{"formula": "Ra2TeF2", "sg": "I4/mmm", "case": "As substituting for Te, 1 in 5", "xc": "r²SCAN", "net spin moment of the cell [μB]": 1}
{"formula": "ScIn2AlO6", "sg": "C2/m, No. 12", "case": "substitutional As impurity at the O site (As_O) (3-fold site), 1 out of 24", "xc": "r²SCAN+D3(BJ)-ATM", "net spin moment of the cell [μB]": 1, "largest spin moment on one atom [μB]": 0.339}
{"formula": "wurtzite GaAs", "sg": "P6_3mc, No. 186", "case": "substitutional Pd impurity at the Ga site (Pd_Ga), 1 out of 18", "xc": "GGA-PBEsol", "remark": "doubtful", "net spin moment of the cell [μB]": 0.208, "largest spin moment on one atom [μB]": 0.043}
{"formula": "KNiIrCl6", "sg": "P312, No. 149", "case": "neutral interstitial K (K_i), periodic cell with 27 atoms", "xc": "GGA-PBEsol", "net spin moment of the cell [μB]": 5, "largest spin moment on one atom [μB]": 1.296}
{"formula": "Mg2CuAlSe4", "sg": "I-42m, No. 121", "case": "substitutional Bi impurity at the Mg site (Bi_Mg), 1 out of 8", "xc": "MS1", "net spin moment of the cell [μB]": 1, "largest spin moment on one atom [μB]": 0.281}
{"formula": "Pb3TiO5", "sg": "P21", "case": "Ag substituting for Pb (site 2 of 3), 8.33% Ag", "xc": "LDA", "net spin moment of the cell [μB]": 1, "largest spin moment on one atom [μB]": 0.386}
{"formula": "Ga4P3As", "sg": "R3m, No. 160", "case": "neutral vacant Ga site (Va_Ga) (site 5 of 8), periodic cell with 48 atoms", "xc": "GGA-PBEsol", "remark": "doubtful", "net spin moment of the cell [μB]": 0.117, "largest spin moment on one atom [μB]": 0.020}
{"formula": "Ag2ZnSiS4", "sg": "Pc", "case": "Sb substituting for S (site 2 of 4), 1 in 16", "xc": "PBEsol+D3(BJ)", "net spin moment of the cell [μB]": 1, "largest spin moment on one atom [μB]": 0.445}
{"formula": "alpha-TeO2", "sg": "P41212", "case": "Mo substituting for Te, 25% Mo", "xc": "r²SCAN", "net spin moment of the cell [μB]": 2}
{"formula": "Al3BN2P2", "sg": "P-4m2, No. 115", "case": "neutral vacant N site (Va_N), periodic cell with 64 atoms", "xc": "LDA", "net spin moment of the cell [μB]": 0.961}
{"formula": "hexagonal BaTiO3", "sg": "P6_3/mmc, No. 194", "case": "substitutional P impurity at the O site (P_O) (site 1 of 2), 1 out of 18", "xc": "HSE", "remark": "doubtful", "net spin moment of the cell [μB]": 0.500, "largest spin moment on one atom [μB]": 0.256}
{"formula": "H2MnAsO5", "sg": "C2/c, No. 15", "case": "neutral vacant H site (Va_H), periodic cell with 36 atoms", "xc": "GGA-PBEsol", "remark": "not the ground state", "net spin moment of the cell [μB]": 15, "largest spin moment on one atom [μB]": 3.288}
{"formula": "Mo2Ru3Ni", "sg": "P-6m2, No. 187", "case": "substitutional W impurity at the Mo site (W_Mo), doped with 12.5% tungsten", "xc": "OFR2", "remark": "doubtful", "net spin moment of the cell [μB]": 1.951}
{"formula": "ZnSiO3", "sg": "Ibam, No. 72", "case": "substitutional Cu impurity at the Zn site (Cu_Zn), 1 out of 8", "xc": "GGA-PBEsol", "net spin moment of the cell [μB]": 1, "largest spin moment on one atom [μB]": 0.642}
{"formula": "YMnAlS4", "sg": "Imma", "case": "Ge substituting for Al, 1 in 4", "xc": "r²SCAN", "remark": "not the ground state; doubtful: the moment doesn't fit the electron count, so bands are partly filled on this k-mesh", "net spin moment of the cell [μB]": 19.32, "largest spin moment on one atom [μB]": 4.473}
{"formula": "Sc2CoSnO6", "sg": "R3, No. 146", "case": "substitutional P impurity at the O site (P_O) (site 1 of 2), 1 out of 24", "xc": "GGA-PBEsol", "net spin moment of the cell [μB]": 11, "largest spin moment on one atom [μB]": 2.522}
{"formula": "HP2-SiS2", "sg": "P21/c", "case": "Bi substituting for Si (site 1 of 3), 1 in 12", "xc": "r²SCAN", "remark": "doubtful", "net spin moment of the cell [μB]": 0.334, "largest spin moment on one atom [μB]": 0.081}
{"formula": "In3GaAl2As6", "sg": "Cm, No. 8", "case": "neutral vacant Al site (Va_Al) (site 1 of 2), periodic cell with 36 atoms", "xc": "LDA", "remark": "doubtful", "net spin moment of the cell [μB]": 0.969}
{"formula": "BaO6Cl2", "sg": "Fdd2", "case": "F substituting for O (site 2 of 3), 1 in 24", "xc": "LDA", "net spin moment of the cell [μB]": 1, "largest spin moment on one atom [μB]": 0.390}
{"formula": "Hf2FeIn", "sg": "P4/mmm", "case": "Co substituting for Fe, 25% Co", "xc": "GGA-PBEsol", "remark": "doubtful", "net spin moment of the cell [μB]": 1.285}
{"formula": "In2Ga4PAs5", "sg": "P3m1, No. 156", "case": "substitutional Pb impurity at the In site (Pb_In) (next to 1 As and 3 P), 1 out of 8", "xc": "DSH", "remark": "doubtful", "net spin moment of the cell [μB]": 0.000, "largest spin moment on one atom [μB]": 0.000}
{"formula": "FeIr7", "sg": "Fm-3m, No. 225", "case": "neutral vacant Ir site (Va_Ir) (site 1 of 3), periodic cell with 32 atoms", "xc": "HSE", "remark": "doubtful", "net spin moment of the cell [μB]": 0.603}
{"formula": "Mg3BN3", "sg": "P4/mmm, No. 123", "case": "substitutional Sb impurity at the B site (Sb_B), 1 out of 8", "xc": "LDA", "remark": "doubtful: the moment doesn't fit the electron count, so bands are partly filled on this k-mesh", "net spin moment of the cell [μB]": 0.842, "largest spin moment on one atom [μB]": 0.142}
{"formula": "cinnabar-type HgO", "case": "substitutional Ir impurity at the Hg site (Ir_Hg), doped with 8.33% iridium", "xc": "r²SCAN+rVV10", "net spin moment of the cell [μB]": 1.042, "largest spin moment on one atom [μB]": 0.604}